## Br-covered Pd(111) (1.0 Br atoms per nm² on the terrace), etch step *Pd + *Br → PdBr(g) (the Pd is an adatom, and takes Br from the terrace), in-plane supercell area: 1.05 nm2
rev-vdW-DF2//r2SCAN+rVV10 results
remark: not checked against measurements; its electronic state is in doubt; the open-shell product is less sure
net reaction energy after product desorption: 3.33 eV
E_des of the gaseous product: 3.31 eV

## (101) surface of α-cristobalite SiO2 with 4.9 Q³ silanols per nm², reaction Si-O-H* + Sn(NMe2)4 → Si-O-Sn(NMe2)3* + HNMe2 (next cycle's ligand exchange; following O-H* + SiCl4 → O-SiCl3* + HCl and then O-SiCl3* + H2O → O-SiCl2(OH)* + HCl and then O-SiCl2(OH)* + H2O → O-SiCl(OH)2* + HCl and then O-SiCl(OH)2* + H2O → O-Si(OH)3* + HCl; the grafted Si is bonded to one O of the surface), computational cell spanning 1.63 nm^2
transition-state theory on rev-vdW-DF2//r2SCAN+rVV10 results
remark: r2SCAN+rVV10 missed its lab check on barriers
base-10 logarithm of the forward reaction rate constant (s⁻¹) from the adsorbed complex at 100 °C: 9.9
base-10 logarithm of the forward reaction rate constant (s⁻¹) from the adsorbed complex at 200 °C: 10.5
base-10 logarithm of the forward reaction rate constant (s⁻¹) from the adsorbed complex at 300 °C: 10.9
base-10 logarithm of the forward reaction rate constant (s⁻¹) from the adsorbed complex at 400 °C: 11.2